First-principles data

With HSE06, we obtain for Ba2CuOsO6 (I4/m) a maximum local spin moment of 1.378 μ_B.
Calculations on C6H8Cl6Cu2N4 (P-1) (-1.6% biaxial strain in the (001) plane) with rVV10 (remark: not the ground state) yield a maximum local spin moment of 0.519 μ_B, a strain energy E_s of 1.013 meV/atom and an average in-plane normal stress (+ tensile, − compressive) of -0.681 GPa.
With TASK, we obtain for CdNiO2 (Pmmm) a maximum local spin moment of 1.643 μ_B.
Calculations on MnS4Y2 (Fd-3m) (+3% uniaxial strain along [001]) with HSEsol yield a maximum local spin moment of 4.464 μ_B.
Calculations on F3H6O3V (R3m) (at 3 GPa) with v2-sregTM yield a maximum local spin moment of 1.822 μ_B.
Calculations on Br6NbV (P-31m) with MS0 yield a maximum local spin moment of 2.422 μ_B.
Calculations on CoMnSn2 (P6/mmm) (spins parallel) with HSE12s yield a maximum local spin moment of 3.893 μ_B.
With PBEsol, we obtain for Ge4MnSe5 (Immm) a maximum local spin moment of 4.207 μ_B.